Task: estimate the GGA-PBEsol result for Ag₂GeMoN₄ (I4̄, no. 82).
Answer: second-order elastic constant C33 184.5 GPa, second-order elastic constant C44 32.47 GPa, Poisson's ratio (Voigt–Reuss–Hill average) 0.388, polycrystalline longitudinal sound velocity 5.175 km/s, transverse acoustic velocity vT in polycrystalline form 2.213 km/s and ΘD (elastic) 314.1 K

Q: What does GGA-PBEsol give for AgY₂ (P4/mmm, no. 123)?
A: The second-order elastic constant C33 is 81.54 GPa, the second-order elastic constant C44 is 37.96 GPa, the direction-averaged Drude plasma frequency is 3.462 eV, the in-plane Drude plasma frequency is 3.989 eV, the Drude plasma energy ħω_p along the c axis is 2.035 eV and the (ρλ)_avg over directions is 15.09 10⁻¹⁶ Ω m².

Task: estimate the r²SCAN result for cadmium monoxide (CdO) (P4₂/mnm, no. 136).
Answer: second-order elastic constant C33 164.3 GPa, second-order elastic constant C44 15.02 GPa and Poisson's ratio (Voigt–Reuss–Hill average) 0.437

Q: What does HSE give for B₂PN (P4̄m2, no. 115)?
A: The second-order elastic constant C33 is 536.5 GPa, the second-order elastic constant C44 is 266.2 GPa, the Poisson's ratio (Voigt–Reuss–Hill average) is 0.137, the Vickers hardness (empirical model) is 34.97 GPa, the polycrystalline longitudinal sound velocity is 13.07 km/s and the transverse acoustic velocity vT in polycrystalline form is 8.478 km/s.

Q: What does rVV10 give for ScGeSbSe₄ (R3m, no. 160)?
A: The second-order elastic constant C33 is 47.19 GPa, the second-order elastic constant C44 is 24.12 GPa and the Poisson's ratio (Voigt–Reuss–Hill average) is 0.255.

Task: estimate the GGA-PBEsol result for LuCo₂BGe (I4mm, no. 107).
Answer: second-order elastic constant C33 217.7 GPa, second-order elastic constant C44 126.7 GPa, direction-averaged Drude plasma frequency 4.841 eV, in-plane Drude plasma frequency 3.919 eV, Drude plasma energy ħω_p along the c axis 6.291 eV and (ρλ)_avg over directions 11.24 10⁻¹⁶ Ω m²

Task: estimate the GGA-PBEsol result for HfPd₂P₂ (P3̄m1, no. 164).
Answer: second-order elastic constant C33 217.8 GPa, second-order elastic constant C44 71.76 GPa, direction-averaged Drude plasma frequency 5.882 eV, in-plane Drude plasma frequency 5.751 eV, Drude plasma energy ħω_p along the c axis 6.136 eV and (ρλ)_avg over directions 8.768 10⁻¹⁶ Ω m²

Q: What does GGA-PBEsol give for VNbCSn (P-3m1)?
A: The second-order elastic constant C33 is 274.6 GPa, the second-order elastic constant C44 is 95.90 GPa, the Poisson's ratio (Voigt–Reuss–Hill average) is 0.278, the polycrystalline longitudinal sound velocity is 5.981 km/s, the transverse acoustic velocity vT in polycrystalline form is 3.319 km/s and the ΘD (elastic) is 452.3 K.

In experiments on Nb0.4Mo0.6 (alloy, bcc, Im-3m), the Debye temperature is 429 K (calorimetric).
Task: estimate the GGA-PBEsol result for Nb₂Mo₃ (R3̄m, no. 166).
Answer: second-order elastic constant C33 325.0 GPa, second-order elastic constant C44 114.4 GPa, Poisson's ratio (Voigt–Reuss–Hill average) 0.327, polycrystalline longitudinal sound velocity 6.119 km/s, transverse acoustic velocity vT in polycrystalline form 3.104 km/s and ΘD (elastic) 410.1 K

Task: estimate the GGA-PBEsol result for Ir3CuAl4 (P4/mmm).
Answer: second-order elastic constant C33 287.2 GPa, second-order elastic constant C44 128.7 GPa, Poisson's ratio (Voigt–Reuss–Hill average) 0.325, polycrystalline longitudinal sound velocity 5.311 km/s, transverse acoustic velocity vT in polycrystalline form 2.707 km/s and ΘD (elastic) 381.3 K

Task: estimate the HSE result for LaMo2Si2C (P4/mmm).
Answer: second-order elastic constant C33 308.4 GPa, second-order elastic constant C44 102.6 GPa, Poisson's ratio (Voigt–Reuss–Hill average) 0.241, polycrystalline longitudinal sound velocity 7.009 km/s, transverse acoustic velocity vT in polycrystalline form 4.095 km/s and ΘD (elastic) 535.2 K

Task: estimate the GGA-PBEsol result for Na₂MnSnI₆ (R3, no. 146).
Answer: second-order elastic constant C33 30.67 GPa, second-order elastic constant C44 10.33 GPa, largest single-site spin moment (m_max) 4.448 Bohr magnetons, Poisson's ratio (Voigt–Reuss–Hill average) 0.331, polycrystalline longitudinal sound velocity 2.620 km/s and transverse acoustic velocity vT in polycrystalline form 1.318 km/s

Task: estimate the GGA-PBEsol result for Hf2PtNiGe2 (P-4m2).
Answer: second-order elastic constant C33 245.4 GPa, second-order elastic constant C44 87.36 GPa, Poisson's ratio (Voigt–Reuss–Hill average) 0.296, polycrystalline longitudinal sound velocity 4.681 km/s, transverse acoustic velocity vT in polycrystalline form 2.522 km/s and ΘD (elastic) 322.0 K

Task: estimate the r²SCAN result for AgBiF₄ (P4/mmm, no. 123).
Answer: second-order elastic constant C33 106.0 GPa, second-order elastic constant C44 17.87 GPa, Poisson's ratio (Voigt–Reuss–Hill average) 0.355, polycrystalline longitudinal sound velocity 4.053 km/s, transverse acoustic velocity vT in polycrystalline form 1.924 km/s and ΘD (elastic) 260.3 K

Task: estimate the HSE result for MoGeP (P4/nmm, no. 129).
Answer: second-order elastic constant C33 323.7 GPa, second-order elastic constant C44 53.26 GPa and Poisson's ratio (Voigt–Reuss–Hill average) 0.366

Q: What does BEEF-vdW give for NbPt₃S₈ (P3̄m1, no. 164) (remark: doubtful: it relaxed to a cell whose proportions differ from the given one's by over 8%)?
A: The second-order elastic constant C33 is 15.90 GPa, the second-order elastic constant C44 is 3.60 GPa and the Poisson's ratio (Voigt–Reuss–Hill average) is 0.299.

Task: estimate the rVV10 result for BiSb₃Te₄I₄ (P3m1, no. 156).
Answer: second-order elastic constant C33 33.44 GPa, second-order elastic constant C44 13.25 GPa, Γ-point frequency of the computational cell's topmost phonon branch 162.3 1/cm, enthalpy of mixing ΔH_mix from the P3m1 end members BiTeI and SbTeI -0.297 meV/atom and Poisson's ratio (Voigt–Reuss–Hill average) 0.276

Task: estimate the GGA-PBEsol result for In₃GaP₂Sb₂ (R3m, no. 160).
Answer: second-order elastic constant C33 107.1 GPa, second-order elastic constant C44 23.47 GPa, Poisson's ratio (Voigt–Reuss–Hill average) 0.289, Vickers hardness (empirical model) 4.061 GPa, polycrystalline longitudinal sound velocity 4.146 km/s and transverse acoustic velocity vT in polycrystalline form 2.258 km/s

Q: What does GGA-PBEsol give for Pd₉InSb₂ (P3̄m1, no. 164)?
A: The second-order elastic constant C33 is 276.9 GPa, the second-order elastic constant C44 is 57.91 GPa, the Poisson's ratio (Voigt–Reuss–Hill average) is 0.341, the polycrystalline longitudinal sound velocity is 4.737 km/s, the transverse acoustic velocity vT in polycrystalline form is 2.327 km/s and the ΘD (elastic) is 310.4 K.

Q: What does GGA-PBEsol give for VRh₄ (I4/m, no. 87)?
A: The second-order elastic constant C33 is 391.9 GPa, the second-order elastic constant C44 is 192.9 GPa, the Poisson's ratio (Voigt–Reuss–Hill average) is 0.284, the polycrystalline longitudinal sound velocity is 6.418 km/s, the transverse acoustic velocity vT in polycrystalline form is 3.525 km/s and the ΘD (elastic) is 493.3 K.

Q: What does GGA-PBEsol give for Ba2SrCaCu (P4/mmm)?
A: The second-order elastic constant C33 is 29.04 GPa, the second-order elastic constant C44 is 9.96 GPa, the direction-averaged Drude plasma frequency is 2.356 eV, the in-plane Drude plasma frequency is 2.306 eV, the Drude plasma energy ħω_p along the c axis is 2.451 eV and the (ρλ)_avg over directions is 32.44 10⁻¹⁶ Ω m².

Task: estimate the HSE result for Ti₃W₃Ge₂Si (P6̄2m, no. 189).
Answer: second-order elastic constant C33 307.6 GPa, second-order elastic constant C44 96.73 GPa, Γ-point frequency of the computational cell's topmost phonon branch 478.6 1/cm, Poisson's ratio (Voigt–Reuss–Hill average) 0.299, polycrystalline longitudinal sound velocity 5.620 km/s and transverse acoustic velocity vT in polycrystalline form 3.010 km/s

Q: What does GAM give for lithium aluminum disulfide (LiAlS₂) (P4̄m2, no. 115)?
A: The second-order elastic constant C33 is 67.74 GPa, the second-order elastic constant C44 is 25.08 GPa, the Poisson's ratio (Voigt–Reuss–Hill average) is 0.281, the polycrystalline longitudinal sound velocity is 6.353 km/s, the transverse acoustic velocity vT in polycrystalline form is 3.509 km/s and the ΘD (elastic) is 429.7 K.

Task: estimate the HSE result for IrPtNiSi3 (R3m).
Answer: second-order elastic constant C33 250.7 GPa, second-order elastic constant C44 51.75 GPa, Poisson's ratio (Voigt–Reuss–Hill average) 0.401, polycrystalline longitudinal sound velocity 4.441 km/s, transverse acoustic velocity vT in polycrystalline form 1.804 km/s and ΘD (elastic) 247.9 K